Simulation summary

Within transition-state theory on rev-vdW-DF2//r2SCAN+rVV10, the reaction O-H* + CrO2Cl2 → O-CrO2Cl* + HCl (first ligand exchange) on α-cristobalite SiO2(101) with 4.9 single Si-OH groups per nm² (A = 1.63 nm² per surface cell) (remark: r2SCAN+rVV10 missed its lab check on barriers) is found to have a log10 of the rate constant of crossing the barrier in s⁻¹ (from the adsorbed state, 300 °C) of 5.9 and a log10 of the rate constant of crossing the barrier in s⁻¹ (from the adsorbed state, 400 °C) of 6.7.

Within transition-state theory on ωB97M-V//r2SCAN+rVV10, the reaction O-H* + O-AlMe(OiPr)* → (O)2Al(OiPr)* + CH4 (later ligand exchange; following O-H* + AlMe2(OiPr) → O-AlMe(OiPr)* + CH4; the grafted Al is bonded to one O and one OH of the surface) on amorphous Ta2O5 with 4.7 OH per nm² (1.27 nm² cell) (remark: r2SCAN+rVV10 missed its lab check on barriers; may be largely strain; one patch of a glass that a learned potential made) is found to have a log10 of the rate constant of crossing the barrier in s⁻¹ (100 °C) of -0.7, a log10 of the rate constant of crossing the barrier in s⁻¹ (200 °C) of 2.1, a log10 of the rate constant of crossing the barrier in s⁻¹ (300 °C) of 3.8 and a log10 of the rate constant of crossing the barrier in s⁻¹ (400 °C) of 5.1.

The etch step (*N)2(*NH)Si(OH) + HCl(g) → (*N)2(*NH)SiCl + H2O(g) (HCl replacing OH) on β-Si3N4(0001) (NH2: 6.0 nm⁻², NH: 6.0 nm⁻²) (simulation cell of 1.50 nm²) was studied in transition-state theory on RPBE//r2SCAN+rVV10 (remark: r2SCAN+rVV10 missed its lab check on barriers; a higher saddle may lie on the way; a proton is already shared or passed in the adsorbed state), where its log10 of the rate constant of crossing the barrier in s⁻¹ (from the adsorbed state, 25 °C) equals -25.8, its log10 of the rate constant of crossing the barrier in s⁻¹ (from the adsorbed state, 250 °C) equals -9.0 and its log10 of the rate constant of crossing the barrier in s⁻¹ (from the adsorbed state, 600 °C) equals 0.0.

Within transition-state theory on r2SCAN+rVV10, the reaction Si2Cl6 → SiCl3* + SiCl3* (dissociative adsorption; SiCl3 = trichlorosilyl) on clean (10-10) facet of wurtzite-phase ZnO (A = 1.34 nm² per surface cell) (remark: this method missed its lab check on barriers) is found to have a log10 of the rate constant of crossing the barrier in s⁻¹ (from the adsorbed state, 100 °C) of 8.2, a log10 of the rate constant of crossing the barrier in s⁻¹ (from the adsorbed state, 200 °C) of 9.2, a log10 of the rate constant of crossing the barrier in s⁻¹ (from the adsorbed state, 300 °C) of 9.8 and a log10 of the rate constant of crossing the barrier in s⁻¹ (from the adsorbed state, 400 °C) of 10.2.

The reaction O-H* + Ta(NMe2)5 → O-Ta(NMe2)4* + HNMe2 (first ligand exchange) on (OH + H)/Si(100)-(2×1) at one pair per dimer with all OH along the same edge of the row (in-plane supercell area of 1.18 nm²) was studied in transition-state theory on HSE06-D3(BJ)//r2SCAN+rVV10 with a ωB97M-V cluster correction (remark: r2SCAN+rVV10 missed its lab check on barriers), where its log10 of the rate constant of crossing the barrier in s⁻¹ (from the adsorbed state, 100 °C) equals 11.6, its log10 of the rate constant of crossing the barrier in s⁻¹ (from the adsorbed state, 200 °C) equals 11.7, its log10 of the rate constant of crossing the barrier in s⁻¹ (from the adsorbed state, 300 °C) equals 11.8 and its log10 of the rate constant of crossing the barrier in s⁻¹ (from the adsorbed state, 400 °C) equals 11.8.

The reaction CH3* + H* → CH4(g) (recombinative desorption) at the two atoms of one dimer (Ge-CH3 and Sn-H) on otherwise bare Ge(001)-(2×1) (A = 2.56 nm² per surface cell) was studied in transition-state theory on rev-vdW-DF2//r2SCAN+rVV10 (remark: r2SCAN+rVV10 missed its lab check on barriers; the surface rearranged as it relaxed), where its log10 of the rate constant of crossing the barrier in s⁻¹ (300 °C) equals 0.1, its log10 of the rate constant of crossing the barrier in s⁻¹ (400 °C) equals 2.1 and its log10 of the rate constant of crossing the barrier in s⁻¹ (500 °C) equals 3.6.

The etch step *InBr2 + Br2(g) → *InBr2-Br + Br (on 1 As), where Br is shared with In (Br2 splitting its Br-Br bond; once the site has reacted with 2 Br2) on clean InAs(110) (surface area of 1.57 nm² per cell) was studied in transition-state theory on r2SCAN+rVV10 (remark: not checked against measurements; a higher saddle may lie on the way; a lower path may exist; the saddle covers only a later part of the step; the saddle may be that of another motion), where its log10 of the rate constant of crossing the barrier in s⁻¹ (from the start of the path, 25 °C) equals 8.7, its log10 of the rate constant of crossing the barrier in s⁻¹ (from the start of the path, 250 °C) equals 10.2 and its log10 of the rate constant of crossing the barrier in s⁻¹ (from the start of the path, 600 °C) equals 11.1.

The etch step (*Ge)GeBr3 + F(g) → *Ge• + GeBr3F(g) (F• breaking the last Ge-Ge back bond; once the site has reacted with 2 Br2) on germanium (100)-(2×1) with a single bromine on each dimer atom (surface area of 1.28 nm² per cell) was studied in transition-state theory on r2SCAN+rVV10 (remark: this method missed its lab check on barriers; includes the strain of a crowded layer; semilocal DFT tends to lower or remove radicals' barriers), where its log10 of the rate constant of crossing the barrier in s⁻¹ (from the adsorbed state, 25 °C) equals 11.2, its log10 of the rate constant of crossing the barrier in s⁻¹ (from the adsorbed state, 250 °C) equals 11.7 and its log10 of the rate constant of crossing the barrier in s⁻¹ (from the adsorbed state, 600 °C) equals 11.9.

The reaction O-AlMeCl* + O → O-AlCl(CH2)* + OH (hydrogen abstraction by a radical; following O-H* + AlMe2Cl → O-AlMeCl* + CH4; the grafted Al is bonded to one O and two OH of the surface) on hydroxylated α-phase Al2O3(0001) at 15.3 bridging OH per nm² (in-plane supercell area of 1.37 nm²) was studied in transition-state theory on HSE06-D3(BJ)//r2SCAN+rVV10 (remark: not checked against measurements), where its log10 of the rate constant of crossing the barrier in s⁻¹ (from the adsorbed state, 100 °C) equals 11.0, its log10 of the rate constant of crossing the barrier in s⁻¹ (from the adsorbed state, 200 °C) equals 11.4, its log10 of the rate constant of crossing the barrier in s⁻¹ (from the adsorbed state, 300 °C) equals 11.6 and its log10 of the rate constant of crossing the barrier in s⁻¹ (from the adsorbed state, 400 °C) equals 11.8.

The reaction C3H7* → H* + C3H6(g) (β-hydride elimination; the group's β H atom goes to a surface Ge atom that is two bonds from its site) at the two atoms of one dimer (Ge-C3H7 and Ge-H) on Si(001)-2×1 slab with Ge as its top layer and no other adsorbates (in-plane supercell area of 2.36 nm²) was studied in transition-state theory on HSE06-D3(BJ)//r2SCAN+rVV10 (remark: not checked against measurements; a spin crossing wasn't calculated; a state with two lone dangling bonds may have a lower, spin-polarized form; the products lie above the transition state), where its log10 of the rate constant of crossing the barrier in s⁻¹ (400 °C) equals 0.6, its log10 of the rate constant of crossing the barrier in s⁻¹ (600 °C) equals 3.4, its log10 of the rate constant of crossing the barrier in s⁻¹ (800 °C) equals 5.2 and its log10 of the rate constant of crossing the barrier in s⁻¹ (1000 °C) equals 6.5.